- rutile TiO2 (P42/mnm), Al on Ti's site next to a vacancy of O, charge +1, atom: O with 1 Al at 1.87 Å and 2 Ti at 1.93 to 1.98 Å, 1.9 Å from the defect: r2SCAN meta-GGA O Bader charge q (ground state) -1.31 e, shift in the QTAIM atomic charge of O from its value in the defect-free crystal -0.14 e
- Hf diffusion along the Σ5 (210)[001] symmetric tilt grain boundary in fcc Ir: r2SCAN meta-GGA (remark: this method missed its lab check; may depend on the cell's width) activation energy in the easiest direction minus the bulk value -1.15 eV, ΔQ + E$_{seg}$ for the direction of lowest activation energy, with ΔQ = Q$_{gb}$ − Q$_{bulk}$ -1.93 eV
- SiH$_2$Cl$_2$ on TaSi$_2$(10$\bar{1}$2) with Si termination and an Ta precoverage of 17.7 per nm², simulation cell of 1.53 nm² in the surface plane: rev-vdW-DF2 (remark: the surface itself rearranges; an adsorbed state may be short-lived; it may split as it lands; the layer has a lower arrangement that the search missed) minimum bond length from adsorbed-species chlorine to surface tantalum 2.55 Å, minimum bond length from adsorbed-species silicon to surface tantalum 2.49 Å, minimum bond length from adsorbed-species hydrogen to surface tantalum 1.95 Å, d$_{max}$(Cl-Si) within the adsorbate 2.32 Å, d$_{max}$(Si-H) within the adsorbate 1.66 Å
- the gas-phase insertion MoCp2Cl2 + SiF2 → Mo(SiClF2)Cp2Cl: ωB97M-V//ωB97X-D3(BJ) (remark: this method missed its lab check on activation energies; spin-contaminated) Δ‡H at 298 K (singlet PES, referenced to separated reactants) 37.2 kJ mol⁻¹
- c-silicon, substitutional Pt impurity adjacent to a substitutional As impurity, spin magnetic moments of 1 and 2 μB in charge states 0 and -1, respectively: HSE06 hybrid DFT (remark: the spin is unsure; from an extrapolated curve; such barriers missed their lab check, and real ones can be far lower) classical thermal barrier for hole capture from the 1D configuration-coordinate model, starting charge state -1 1.22 eV
- a regular Si-N bond near the interface of nitrided SiO2 on the polar faces of 4H-SiC, 0.3 Å into the amorphous SiO2 from interface 1, the Si face, (0001), of 4H-SiC against nitrided SiO2, total charge 0, reaction: among the atoms of Si-N + HCl, a step that breaks Si-C and Cl-H and forms Si-Cl, Si-C and N-H: r²SCAN + harmonic transition-state theory (remark: one path at one site in one model; a more direct path may be much lower; more than one step, with one saddle converged; only H's modes are counted; no tunnelling; not checked against measurements) hydrogen/deuterium rate ratio of the back reaction at 125 °C 3.5, hydrogen/deuterium rate ratio of the back reaction at 400 °C 2.2
- aqueous-phase HF attack that cleaves the Sc–O bond of the Sc-silicate model cluster Sc(OH)$_2$(H$_2$O)-OSi(OH)$_3$, pathway with the entering group first bound to the metal, at 1 M etchant with 3 more explicit waters: B3LYP-D4/C-PCM (remark: this method missed its lab check; the metal has fewer neighbors than in many solids, so may react far more easily than its film; the metal may hold too few waters; ωB97M-V's barriers on metals are below measured ones; forms with a further bridge, which can be much lower, were left out) Gibbs free energy increase at 25 °C between the two points that define the ωB97M-V barrier 57.1 kJ mol⁻¹
- Ti_i in amorphous Ti$_{38}$B$_{25}$N$_{37}$, starting positions at the largest voids, after relaxation, mean over sites: PBEsol on r²SCAN geometries (remark: not checked against measurements; a learned potential made the glass; the glass settled further at some sites) heat of solution relative to bulk Ti -2.07 eV
- gaseous RhH(PF3)2, name: hydridobis(trifluorophosphine)rhodium: binary-encounter-Bethe (BEB) theory on G0W0 levels//ωB97X-D3(BJ) (remark: not checked against measurements) k$_{ion}$ (Maxwellian electrons, k$_{BT}$ = 2 eV) 5.3e-16 m³/s, k$_{ion}$ (Maxwellian electrons, k$_{BT}$ = 3 eV) 3.6e-15 m³/s, k$_{ion}$ (Maxwellian electrons, k$_{BT}$ = 5 eV) 2.2e-14 m³/s, k$_{ion}$ (Maxwellian electrons, k$_{BT}$ = 10 eV) 1.1e-13 m³/s
- C at the Σ11 (113)[1$\bar{1}$0] symmetric tilt grain boundary of fcc Au, 1 solute atom per 0.71 nm²: RPBE (remark: the same calculation in r2SCAN missed its lab check) minimum segregation energy over all sites, relative to an interstitial site in bulk Au (negative if bound) -0.43 eV
- reaction Ni(iPr-amd)2* → Ni(CH3CH(CH3)NC(CH2)NCH(CH3)CH3)(iPr-amd)* + H* on Ni/Si-terminated NiSi(111) precovered with 0.6 iPr-amd per nm², 1.54 nm² cell, iPr-amd: N,N'-diisopropylacetamidinate: harmonic transition-state theory on r²SCAN+rVV10//rev-vdW-DF2 (remark: the same calculation in rev-vdW-DF2 missed its lab check on clean surfaces' barriers; the surface itself rearranges; may be too fast, as any rise to the separated fragments isn't counted) log10 of the rate constant of the forward reaction in s⁻¹ at 200 °C 1.4, log10 of the rate constant of the forward reaction in s⁻¹ at 300 °C 3.5, log10 of the rate constant of the forward reaction in s⁻¹ at 400 °C 5.0
- HfO2 (Pca21), C on O's site next to Si on Hf's site, charge +1, spin 1/2, on the O site with 4 Hf at a mean 2.18 Å, about C1 symmetry, nucleus: Hf with 7 O at 2.01 to 2.36 Å, 3.23 Å from the atom with the most spin: PBEsol on HSE06 geometries (remark: the electron may be partly the host's own) Voronoi spin population of the atom 0.011 electrons
- HZO (#7), O vacancy adjacent to La on the Zr site, O site, 1 Hf + 2 Zr neighbours at a mean 2.11 Å, net moment 1 μB at charge 0 and 0 μB at charge -1: DD-r²SCAN (remark: such values missed their lab check) ΔE$_{rel}$ at q = 0, initial geometry q = -1 0.87 eV, HR factor, q = 0, starting at the q = -1 geometry 21, ħω_eff, charge state q = 0, along the 0/-1 configuration coordinate 33 meV, ΔE$_{rel}$ at q = -1, initial geometry q = 0 0.82 eV, HR factor, q = -1, starting at the q = 0 geometry 20, ħω_eff, charge state q = -1, along the 0/-1 configuration coordinate 32 meV
- Nb4N3 (I4/mmm), Bi migration by the vacancy mechanism, on Nb's site, paired with a vacancy of Nb: RPBE on r²SCAN geometries (remark: the same calculation in r2SCAN missed its lab check) extrinsic diffusion activation energy (fixed vacancy concentration) 2.94 eV
- Ru(0001), with a quarter layer of O in hcp hollows (2×2), gain peak (mostly the antisymmetric C-H stretch of CH3 bonded to N; the higher in wavenumber of 2 such) in the infrared difference spectrum (after less before, reacting groups only, field normal to the surface, 20 cm-1 line width) of the step Ti(NMe2)4 → Ti(NMe2)3* + NMe2*, 1.0 nm² cell: r²SCAN+rVV10 (remark: such values missed their lab check in r2SCAN+rVV10; the product may have lower forms) ω$_{harm}$ 3083 1/cm
- wurtzite gallium nitride, Si on the Ga site adjacent to Cd on the Ga site, charge +1, spin 1/2, about C1 symmetry, nucleus: Cd with 4 N at 2.13 to 2.27 Å, part of the defect, 2.27 Å from the atom with the most spin: PBEsol on HSE06 geometries Voronoi spin population of the atom 0.036 electrons